{"compound": "the first transition state in the aqueous cleavage of the Si-N bond of Si(NH2)3-NH2 (a cluster model of silicon nitride) by HF with H3O⁺", "system": "3 further explicit waters, etchant at 1 mol/L, its parts already together, associative path; at this point: Si-O forms", "method": "ωB97M-V/SMD//B3LYP-D4", "Wiberg bond index of the Si–N bond to the leaving group": 0.60, "IAO partial charge of the central Si [e]": 1.80, "q_IAO(leaving N) [e]": -0.82, "Wiberg bond index of the forming Si–O bond": 0.06}
{"compound": "first intermediate in the aqueous cleavage of the Si-N bond of Si(NHSiH3)2F-NHSiH3 (a cluster model of silicon nitride) by HF with H3O⁺", "system": "3 further explicit waters, etchant at 1 mol/L, its parts already together, associative path; at this point: adduct", "method": "ωB97M-V/SMD//B3LYP-D4", "Wiberg bond index of the Si–N bond to the leaving group": 0.52, "IAO partial charge of the central Si [e]": 1.83, "q_IAO(leaving N) [e]": -0.93}
{"compound": "intermediate 1 for Si-N cleavage of Si(NH2)3-NHSi(NH2)3 (Si3N4 cluster model) by H3PO4 in aqueous solution", "system": "3 further explicit waters, etchant at 1 mol/L, associative path; at this point: adduct", "method": "ωB97M-V/SMD//B3LYP-D4", "Wiberg bond index of the Si–N bond to the leaving group": 0.73, "IAO partial charge of the central Si [e]": 1.72, "q_IAO(leaving N) [e]": -1.18, "Wiberg bond index of the newly formed Si–O bond": 0.52}
{"compound": "second intermediate in the aqueous cleavage of the Si-N bond of Si(NH2)2F-NHSiH3 (a cluster model of silicon nitride) by water", "system": "2 further explicit waters, in pure water, associative path; at this point: adduct", "method": "ωB97M-V/SMD//B3LYP-D4", "Wiberg bond index of the Si–N bond to the leaving group": 0.74, "IAO partial charge of the central Si [e]": 1.81, "q_IAO(leaving N) [e]": -1.19, "Wiberg bond index of the newly formed Si–O bond": 0.70}
{"compound": "the fifth intermediate in the aqueous cleavage of the Si-N bond of SiF3-NHSiH3 (a cluster model of silicon nitride) by water (helped by H2PO4⁻)", "system": "3 further explicit waters, etchant at 1 mol/L, associative path; at this point: adduct", "method": "ωB97M-V/SMD//B3LYP-D4", "Wiberg bond index of the Si–N bond to the leaving group": 0.45, "IAO partial charge of the central Si [e]": 2.00, "q_IAO(leaving N) [e]": -0.96, "Wiberg bond index of the newly formed Si–O bond": 0.73}
{"compound": "first transition state in the aqueous cleavage of the Si-N bond of Si(OH)3-N(SiH3)2 (a cluster model of silicon nitride) by water", "system": "3 further explicit waters, in pure water, associative path; at this point: Si-O forms and 2 H transfers", "method": "ωB97M-V/SMD//B3LYP-D4", "Wiberg bond index of the Si–N bond to the leaving group": 0.69, "IAO partial charge of the central Si [e]": 1.82, "q_IAO(leaving N) [e]": -1.33, "Wiberg bond index of the forming Si–O bond": 0.49}
{"compound": "first transition state in the aqueous cleavage of the Si-N bond of Si(OH)3-NH2 (a cluster model of silicon nitride) by HF2⁻ with NH4⁺", "system": "3 further explicit waters, etchant at 1 mol/L, its parts already together, associative path; at this point: Si-F forms", "method": "ωB97M-V/SMD//B3LYP-D4", "Wiberg bond index of the Si–N bond to the leaving group": 0.51, "IAO partial charge of the central Si [e]": 1.90, "q_IAO(leaving N) [e]": -0.79, "Wiberg bond index of the forming Si–F bond": 0.17}
{"compound": "second transition state in the aqueous cleavage of the Si-N bond of Si(OH)2F-NHSiH3 (a cluster model of silicon nitride) by water", "system": "3 further explicit waters, in pure water, associative path; at this point: H transfer", "method": "ωB97M-V/SMD//B3LYP-D4", "Wiberg bond index of the Si–N bond to the leaving group": 0.76, "IAO partial charge of the central Si [e]": 1.87, "q_IAO(leaving N) [e]": -1.19}
{"compound": "fourth intermediate in the aqueous cleavage of the Si-N bond of Si(NH2)2-NH in the ring Si(NH2)2NH(SiH2NH) (a cluster model of silicon nitride) by acid hydrolysis with H3O⁺", "system": "3 further explicit waters, etchant at 1 mol/L, associative path; at this point: adduct", "method": "ωB97M-V/SMD//B3LYP-D4", "Wiberg bond index of the Si–N bond to the leaving group": 0.38, "IAO partial charge of the central Si [e]": 1.75, "q_IAO(leaving N) [e]": -0.96, "Wiberg bond index of the newly formed Si–O bond": 0.75}
{"compound": "first transition state in the aqueous cleavage of the Si-N bond of Si(OPO(OH)2)(OH)2-NHSiH3 (a cluster model of nitride in phosphoric acid) by F⁻", "system": "3 further explicit waters, etchant at 1 mol/L, associative path; at this point: Si-F forms and H transfer", "method": "ωB97M-V/SMD//B3LYP-D4", "Wiberg bond index of the Si–N bond to the leaving group": 0.79, "IAO partial charge of the central Si [e]": 1.87, "q_IAO(leaving N) [e]": -1.19, "Wiberg bond index of the forming Si–F bond": 0.20}
{"compound": "third transition state in the aqueous cleavage of the Si-N bond of Si(SiH3)(NH2)2-NHSiH3 (a cluster model of silicon-rich nitride) by F⁻", "system": "3 further explicit waters, etchant at 1 mol/L, associative path; at this point: Si-N breaks", "method": "ωB97M-V/SMD//B3LYP-D4", "remark": "the vibrations don't confirm a saddle", "Wiberg bond index of the Si–N bond to the leaving group": 0.14, "IAO partial charge of the central Si [e]": 1.47, "q_IAO(leaving N) [e]": -1.01}
{"compound": "fourth transition state in the aqueous cleavage of the Si-N bond of Si(NH2)2(OH)-NHSiH3 (a cluster model of silicon nitride) by two HF", "system": "3 further explicit waters, etchant at 1 mol/L, its parts already together, associative path; at this point: H transfer", "method": "ωB97M-V/SMD//B3LYP-D4", "Wiberg bond index of the Si–N bond to the leaving group": 0.52, "IAO partial charge of the central Si [e]": 1.85, "q_IAO(leaving N) [e]": -1.03}
{"compound": "third intermediate in the aqueous cleavage of the Si-N bond of Si(OSiH3)3-NHSiH3 (a cluster model of silicon oxynitride) by F⁻", "system": "3 further explicit waters, etchant at 1 mol/L, associative path; at this point: adduct", "method": "ωB97M-V/SMD//B3LYP-D4", "Wiberg bond index of the Si–N bond to the leaving group": 0.39, "IAO partial charge of the central Si [e]": 1.82, "q_IAO(leaving N) [e]": -0.92, "Wiberg bond index of the newly formed Si–F bond": 0.48}
{"compound": "sixth transition state in the aqueous cleavage of the Si-N bond of Si(NH2)F2-NH2 (a cluster model of silicon nitride) by H3PO4", "system": "3 further explicit waters, etchant at 1 mol/L, associative path; at this point: Si-N breaks", "method": "ωB97M-V/SMD//B3LYP-D4", "Wiberg bond index of the Si–N bond to the leaving group": 0.06, "IAO partial charge of the central Si [e]": 1.95, "q_IAO(leaving N) [e]": -0.86}
{"compound": "the fifth transition state in the aqueous cleavage of the Si-N bond of SiH(NH2)2-NHSiH3 (a cluster model of hydrogen-rich nitride or polysilazane) by acid hydrolysis with H3O⁺", "system": "3 further explicit waters, etchant at 1 mol/L, associative path; at this point: 3 H transfers", "method": "ωB97M-V/SMD//B3LYP-D4", "Wiberg bond index of the Si–N bond to the leaving group": 0.57, "IAO partial charge of the central Si [e]": 1.50, "q_IAO(leaving N) [e]": -1.12}
{"compound": "third intermediate in the aqueous cleavage of the Si-N bond of Si(NH2)3-NHSiH3 (a cluster model of silicon nitride) by HF2⁻", "system": "3 further explicit waters, etchant at 1 mol/L, associative path; at this point: adduct", "method": "ωB97M-V/SMD//B3LYP-D4", "Wiberg bond index of the Si–N bond to the leaving group": 0.36, "IAO partial charge of the central Si [e]": 1.76, "q_IAO(leaving N) [e]": -0.96, "Wiberg bond index of the newly formed Si–F bond": 0.49}
{"compound": "TS2 of aqueous Si-N scission by HF2⁻ (silicon nitride modeled as the cluster Si(NH2)(OH)2-NHSiH3)", "system": "3 further explicit waters, etchant at 1 mol/L, associative path; at this point: H transfer", "method": "ωB97M-V/SMD//B3LYP-D4", "Wiberg bond index of the Si–N bond to the leaving group": 0.54, "IAO partial charge of the central Si [e]": 1.87, "q_IAO(leaving N) [e]": -1.04}
{"compound": "the first transition state in the aqueous cleavage of the Si-N bond of Si(CH3)2(NH2)-NHSiH3 (a cluster model of SiCN) by HF2⁻", "system": "3 further explicit waters, etchant at 1 mol/L, associative path; at this point: Si-F forms", "method": "ωB97M-V/SMD//B3LYP-D4", "Wiberg bond index of the Si–N bond to the leaving group": 0.83, "IAO partial charge of the central Si [e]": 1.61, "q_IAO(leaving N) [e]": -1.16, "Wiberg bond index of the forming Si–F bond": 0.19}
{"compound": "fourth transition state in the aqueous cleavage of the Si-N bond of Si(NHSiH3)2(OH)-NHSiH3 (a cluster model of silicon nitride) by water (helped by H2SO4)", "system": "3 further explicit waters, etchant at 1 mol/L, its parts already together, associative path; at this point: Si-N breaks", "method": "ωB97M-V/SMD//B3LYP-D4", "Wiberg bond index of the Si–N bond to the leaving group": 0.16, "IAO partial charge of the central Si [e]": 1.82, "q_IAO(leaving N) [e]": -0.98}
{"compound": "the second transition state in the aqueous cleavage of the Si-N bond of Si(NH2)2F-NHSiH3 (a cluster model of silicon nitride) by F⁻", "system": "no further explicit waters, etchant at 1 mol/L, associative path; at this point: Si-N breaks", "method": "ωB97M-V/SMD//B3LYP-D4", "Wiberg bond index of the Si–N bond to the leaving group": 0.06, "IAO partial charge of the central Si [e]": 1.94, "q_IAO(leaving N) [e]": -1.31}
{"compound": "the first intermediate in the aqueous cleavage of the Si-N bond of Si(NH2)2F-NH2 (a cluster model of silicon nitride) by H3PO4", "system": "3 further explicit waters, etchant at 1 mol/L, associative path; at this point: adduct", "method": "ωB97M-V/SMD//B3LYP-D4", "Wiberg bond index of the Si–N bond to the leaving group": 0.42, "IAO partial charge of the central Si [e]": 1.81, "q_IAO(leaving N) [e]": -0.77, "Wiberg bond index of the newly formed Si–O bond": 0.59}
{"compound": "second reaction intermediate for cleavage of the Si–N bond in Si(NH2)2(OH)-NHSiH3 (silicon nitride cluster model) by H2PO4⁻ in aqueous solution", "system": "3 further explicit waters, etchant at 1 mol/L, associative path; at this point: adduct", "method": "ωB97M-V/SMD//B3LYP-D4", "Wiberg bond index of the Si–N bond to the leaving group": 0.41, "IAO partial charge of the central Si [e]": 1.78, "q_IAO(leaving N) [e]": -0.95}
{"compound": "third intermediate in the aqueous cleavage of the Si-N bond of SiF3-NHSiH3 (a cluster model of silicon nitride) by OH⁻", "system": "3 further explicit waters, etchant at 1 mol/L, associative path; at this point: adduct", "method": "ωB97M-V/SMD//B3LYP-D4", "Wiberg bond index of the Si–N bond to the leaving group": 0.35, "IAO partial charge of the central Si [e]": 1.96, "q_IAO(leaving N) [e]": -0.95, "Wiberg bond index of the newly formed Si–O bond": 0.92}
{"compound": "aqueous species Si(NH2)2F–NHSiH3", "system": "reactant state, dash marks the bond to be attacked", "method": "ωB97M-V/SMD//B3LYP-D4", "Wiberg bond index of the Si–N bond to the leaving group": 0.76, "IAO partial charge of the central Si [e]": 1.85, "q_IAO(leaving N) [e]": -1.21, "orbital energy of the HOMO [eV]": -9.524, "lowest virtual orbital energy εL (possibly a diffuse state) [eV]": 0.815}
{"compound": "second transition state in the aqueous cleavage of the Si-N bond of Si(OSiH3)3-NHSiH3 (a cluster model of silicon oxynitride) by F⁻", "system": "3 further explicit waters, etchant at 1 mol/L, associative path; at this point: 2 H transfers", "method": "ωB97M-V/SMD//B3LYP-D4", "Wiberg bond index of the Si–N bond to the leaving group": 0.59, "IAO partial charge of the central Si [e]": 1.82, "q_IAO(leaving N) [e]": -1.07}
{"compound": "seventh intermediate in the aqueous cleavage of the Si-N bond of Si(NHSiH3)F2-NHSiH3 (a cluster model of silicon nitride) by water (helped by H3PO4)", "system": "3 further explicit waters, etchant at 1 mol/L, associative path; at this point: adduct", "method": "ωB97M-V/SMD//B3LYP-D4", "Wiberg bond index of the Si–N bond to the leaving group": 0.43, "IAO partial charge of the central Si [e]": 1.90, "q_IAO(leaving N) [e]": -0.94, "Wiberg bond index of the newly formed Si–O bond": 0.68}
{"compound": "third intermediate in the aqueous cleavage of the Si-N bond of Si(NH2)2F-N(SiH3)2 (a cluster model of silicon nitride) by water (helped by H3PO4)", "system": "3 further explicit waters, etchant at 1 mol/L, associative path; at this point: adduct", "method": "ωB97M-V/SMD//B3LYP-D4", "Wiberg bond index of the Si–N bond to the leaving group": 0.70, "IAO partial charge of the central Si [e]": 1.84, "q_IAO(leaving N) [e]": -1.35, "Wiberg bond index of the newly formed Si–O bond": 0.76}
{"compound": "the second transition state in the aqueous cleavage of the Si-N bond of Si(NH2)(OH)2-NHSiH3 (a cluster model of silicon nitride) by HF with H3O⁺", "system": "3 further explicit waters, etchant at 1 mol/L, its parts already together, associative path; at this point: H transfer", "method": "ωB97M-V/SMD//B3LYP-D4", "Wiberg bond index of the Si–N bond to the leaving group": 0.63, "IAO partial charge of the central Si [e]": 1.88, "q_IAO(leaving N) [e]": -1.09}
{"compound": "second intermediate in the aqueous cleavage of the Si-N bond of Si(NH2)3-N(SiH3)2 (a cluster model of silicon nitride) by HF with H3PO4", "system": "3 further explicit waters, etchant at 1 mol/L, its parts already together, associative path; at this point: adduct", "method": "ωB97M-V/SMD//B3LYP-D4", "Wiberg bond index of the Si–N bond to the leaving group": 0.71, "IAO partial charge of the central Si [e]": 1.79, "q_IAO(leaving N) [e]": -1.34, "Wiberg bond index of the newly formed Si–F bond": 0.59}
{"compound": "the second intermediate in the aqueous cleavage of the Si-N bond of Si(NHSiH3)2(NH2)-NHSiH3 (a cluster model of silicon nitride) by OH⁻", "system": "3 further explicit waters, etchant at 1 mol/L, associative path; at this point: adduct", "method": "ωB97M-V/SMD//B3LYP-D4", "Wiberg bond index of the Si–N bond to the leaving group": 0.34, "IAO partial charge of the central Si [e]": 1.71, "q_IAO(leaving N) [e]": -0.96, "Wiberg bond index of the newly formed Si–O bond": 0.57}
{"compound": "the second intermediate in the aqueous cleavage of the Si-N bond of Si(NH2)3-NHSi(CH3)3 (a cluster model of SiCN) by HF2⁻", "system": "3 further explicit waters, etchant at 1 mol/L, associative path; at this point: adduct", "method": "ωB97M-V/SMD//B3LYP-D4", "Wiberg bond index of the Si–N bond to the leaving group": 0.54, "IAO partial charge of the central Si [e]": 1.76, "q_IAO(leaving N) [e]": -0.98, "Wiberg bond index of the newly formed Si–F bond": 0.47}
{"compound": "TS2 of Si-N scission by H3PO4(aq) (silicon nitride modeled as the cluster Si(OH)3-NH2)", "system": "2 further explicit waters, etchant at 1 mol/L, associative path; at this point: Si-N breaks", "method": "ωB97M-V/SMD//B3LYP-D4", "Wiberg bond index of the Si–N bond to the leaving group": 0.18, "IAO partial charge of the central Si [e]": 1.92, "q_IAO(leaving N) [e]": -0.84}